Simulation summary

[HSE06-D3//r²SCAN+rVV10] BuNH2 adsorbed on amorphous SiO2 with 4.1 Si-CH3 per nm², coverage 0.69 per nm², intact (remark: not checked against measurements; one small patch, and a learned potential made the glass): adsorption energy (negative if bound) = -0.68 eV